First-principles data

Crystal, Space group, Functional, Calculated energy gap [eV]
In2Ga3As3S3, Pmm2, HSE06, 1.66
1:2 ordered perovskite Ba₃ZnTa₂O₉, -, HSE06, 5.00